compound; symmetry; case; theory; remark; result; experiment
Ba2SrTi3O9; Cmmm; P = 10 GPa; PBEsol; -; calculated band gap 1.9 eV; -
CaBi2Pb; P4/mmm; uniaxially strained by +1% along [100]; TPSS; -; "near-Fermi-level density of states (DOS, window half-width ≈ 0.2 eV) 0.580 states/eV per atom; ⟨vF⟩ 6.907 10⁵ m/s; energy difference ΔE with respect to the unstrained lattice 0.088 meV atom⁻¹; longitudinal stress in uniaxial tension (+) or compression (−) 0.175 GPa"; -
NiAs-type PtSb; P63/mmc; -; MACE-MPA-0 (machine-learned potential); -; frequency of the lowest Γ-point optical mode (negative values denote imaginary frequencies) 49.31 cm⁻¹; -
Zn4Ta2O9; P-3c1; (10-10) in-plane biaxial strain of +3%; LDA; -; conduction-band effective mass 0.46 m0; -
Cd2ZnTe3; Cm; -0.5% uniaxial strain along [001]; PBE; -; conduction-band effective mass 0.06 m0; -
YSc2InN4; I-4m2; (110) in-plane biaxial strain of +2.4%; HSEsol; -; calculated Eg^dir 1.510 eV; -
NiZnTi2O6; R3; uniaxially strained by -2% along [1-100]; WC; -; total magnetic moment per atom 0.2 μ_B/atom; -
Te2As2S; C2/m; (100) in-plane biaxial strain of +2.4%; PBE+D3(BJ); -; "energy difference ΔE with respect to the unstrained lattice 7.706 meV atom⁻¹; average in-plane normal stress (+ tensile, − compressive) 2.098 GPa"; -
InGaSe2; -; 2D sheet, biaxially strained in plane by -1.5%; r2SCAN; -; conduction-band effective mass 0.18 m0; -
Mn3RhN; Pm-3m; P = 6 GPa; PBE+rVV10L; -; near-Fermi-level density of states (DOS, window half-width ≈ 0.2 eV) 1.326 states/eV per atom; -
PbV2SnO7; Ima2; -; PBE+U; -; "cell length a 10.58 angstrom; b 7.335 angstrom; c-axis lattice parameter 7.089 angstrom"; -
CaMg4Hf; P-6m2; -; PBEsol; -; near-Fermi-level density of states (DOS, window half-width ≈ 0.4 eV) 0.967 states/eV per atom; -
WV2S6; -; 2D sheet, with the lattice vectors of WMo2S6; PBE; -; total magnetic moment per atom 0.0 μ_B/atom; -
CaFCl; P63/mmc; -; PBE; -; "frequency of the lowest Γ-point optical mode (negative values denote imaginary frequencies) 36.29 cm⁻¹; mean electronic dielectric constant ε∞ 2.911; n∞ (orientational average) 1.706; Δn (ne − no) -0.013"; CaFCl (rorisite, P4/nmm): refractive index = 1.668 (at 589 nm, in the basal plane)
Ba2AlNbO6; Fm-3m; -; PBEsol; doubtful; conduction-band effective mass 0.96 m0; -
ZnSn3O4; I4mm; -; PBE+D3(BJ); without LO-TO splitting; highest Γ-point phonon frequency 551 cm⁻¹; -